Computed values

At the PBEsol level, V5Pt in Cmmm shows a density ρ of 9.437 g/cc, a ⟨dNN⟩ of 2.509 Å, a lattice parameter along the a axis of 4.284 Å, a lattice parameter b of 12.27 Å, a cell length c of 3.012 Å and an average distance from the V site to its first coordination shell of 2.721 Å.
At the r2SCAN level, orthorhombic HgMg3Te2Se2 in Amm2 shows a density ρ of 4.679 g/cc, a ⟨dNN⟩ of 2.658 Å, a lattice parameter along the a axis of 4.440 Å, a lattice parameter b of 8.844 Å, a cell length c of 12.41 Å and an average distance from Te to its 4 nearest neighbors of 2.781 Å.